Calculated properties

Ti5Ge (space group Cmmm), (010) surface, 6.4 Å film
functional: HSE06
vacuum work function: 4.5 eV

Ta6V7(10-11) surface (space group R-3m), 4.3 Å thick
functional: PBEsol
vacuum work function: 4.2 eV

BaAg2InSn(100) surface (space group Imm2), 9.4 Å thick
functional: r2SCAN
vacuum work function: 3.1 eV

Cs2NaTiCl6 (space group Fm-3m), (110) surface, 14.6 Å film
functional: LDA
vacuum work function: 3.9 eV

Zr5Ni2(001) surface (space group C2/c), 9.3 Å thick
functional: HSE06
vacuum work function: 3.6 eV

Pt3Ni5(110) surface (space group P4/mmm), 5.6 Å thick
functional: r2SCAN
vacuum work function: 5.2 eV

SrRuRhSi2(100) surface (space group I-4m2), 4.2 Å thick
functional: r2SCAN
vacuum work function: 3.8 eV

K3Sb2(110) surface (space group C2/c), 12.9 Å thick
functional: r2SCAN
vacuum work function: 2.5 eV

ordered Ta0.5Nb1.5TiC3(110) surface (space group C2/m), 8.9 Å thick
functional: PBEsol
vacuum work function: 3.7 eV

MgSc2Ir, (110) film, about 9 Å thick (on the ordered crystal's own axes), with Ru for the outermost Ir
functional: mBEEF
vacuum work function: 3.8 eV

YScSe2 (space group R3m), (11-20) surface, 3.8 Å film
functional: HSE06
vacuum work function: 3.6 eV

Sn2HgBi2 (space group P-1), (001) surface, 11.5 Å film
functional: HSE12
vacuum work function: 4.2 eV

UCoSn(10-10) surface (space group P-62m), 6.0 Å thick
functional: PBEsol
vacuum work function: 3.3 eV

BaCu4P2(110) surface (space group C2/m), 3.8 Å thick
functional: PBEsol
vacuum work function: 4.0 eV

orthorhombic SrNbO3(001) surface, 11.3 Å thick
functional: HSE06
vacuum work function: 2.7 eV

BaAg4As2(001) surface (space group P42/mnm), 6.4 Å thick
functional: vdW-DF2
vacuum work function: 3.8 eV

Ca5RhPd4(110) surface (space group P4/mmm), 9.9 Å thick
functional: r2SCAN
vacuum work function: 3.1 eV

IrSnSe4 (space group C2/m), sheet, 4-layer-thick film
functional: r²SCAN+D3(BJ)
vacuum work function: 5.9 eV

Pd2AuAg2In2(100) surface (space group C2/m), 9.1 Å thick
functional: HSE06
remark: doubtful: the cells may differ in a second way, such as a distortion that only some of them made, so their differences needn't come from the stated change
vacuum work function: 4.0 eV

Ru4Ni (space group Immm), (010) surface, 3.7 Å film
functional: PBEsol
vacuum work function: 5.0 eV

La6CN2(110) surface (space group P-1), 6.2 Å thick
functional: PBEsol
vacuum work function: 2.6 eV

HfZr2 (space group P6/mmm), (11-20) surface, 9.9 Å film
functional: HSE06
vacuum work function: 4.3 eV

MgCoO3 (space group R-3), (0001) surface, 18.0 Å film
functional: vdW-DF
vacuum work function: 7.0 eV

ZrTi3Te8 (space group R-3m), sheet, 2 layers
functional: LDA
vacuum work function: 5.1 eV

CsF2, (001) film, ~11 Å thick
functional: PBEsol
vacuum work function: 6.9 eV

Sr4RhAg2 (space group C2/m), (110) surface, 13.2 Å film
functional: r2SCAN
vacuum work function: 2.6 eV

TiCo3(100) surface (space group I4/mmm), 7.1 Å thick
functional: PBEsol
vacuum work function: 4.4 eV

Ba2Ag, (100) film, about 12 Å thick, with Cu for the outermost Ag
functional: AM05
vacuum work function: 1.2 eV

Sc2ZrIn(100) surface (space group I-4m2), 8.7 Å thick
functional: r2SCAN
vacuum work function: 3.5 eV

VPt4(110) surface (space group I4/m), 13.0 Å thick
functional: r²SCAN+SOC
vacuum work function: 5.1 eV

YScIr(001) surface (space group Pnma), 17.1 Å thick
functional: vdW-DF-C09
vacuum work function: 2.4 eV

VRh4Pt4(100) surface (space group I4/mmm), 8.1 Å thick
functional: PBEsol
vacuum work function: 4.8 eV